First-principles data

Q: What does DFT (PBEsol) give for CdZn3Se3Te (R3m) (remark: doubtful)?
A: The direction-averaged optical dielectric constant is 8.532 and the orientationally averaged refractive index in the long-wavelength limit is 2.921.

Q: What does DFT (r2SCAN) give for magnesium gallium oxide (MgGa2O4) (R3m)?
A: The direction-averaged optical dielectric constant is 3.557, the orientationally averaged refractive index in the long-wavelength limit is 1.886 and the signed birefringence (nε − nω) is -0.036.
Experimentally, MgGa2O4 (spinel, Fd-3m) has a refractive index of 1.88 (single crystal, at 600 nm, ellipsometry).

Task: estimate the DFT (PBEsol) result for Ca4Bi2AsPO12 (Cm).
Answer: direction-averaged optical dielectric constant 3.770 and orientationally averaged refractive index in the long-wavelength limit 1.942

Q: What does DFT (PBEsol) give for sodium lithium tungsten oxide (NaLiWO4) (R3) (remark: doubtful: the cell isn't fully relaxed)?
A: The direction-averaged optical dielectric constant is 2.555, the orientationally averaged refractive index in the long-wavelength limit is 1.598 and the signed birefringence (nε − nω) is 0.004.

Q: What does DFT (PBEsol) give for Al2InSi3C3N3 (P31m)?
A: The direction-averaged optical dielectric constant is 6.306 and the orientationally averaged refractive index in the long-wavelength limit is 2.511.

Q: What does DFT (PBEsol) give for Au3TaSe2S2 (Cmm2) (remark: doubtful)?
A: The direction-averaged optical dielectric constant is 8.080 and the orientationally averaged refractive index in the long-wavelength limit is 2.843.

Q: What does DFT (PBEsol) give for yttrium copper selenide (YCuSe2) (P2/m) (remark: doubtful)?
A: The direction-averaged optical dielectric constant is 10.50 and the orientationally averaged refractive index in the long-wavelength limit is 3.241.

Task: estimate the DFT (PBEsol) result for K2HfH4F2 (Amm2).
Answer: direction-averaged optical dielectric constant 3.382 and orientationally averaged refractive index in the long-wavelength limit 1.839